orthorhombic zirconium tetrafluoride (ZrF4) [No. 67]
functional: r2SCAN+rVV10
shear modulus: 45 GPa
Young's modulus: 113 GPa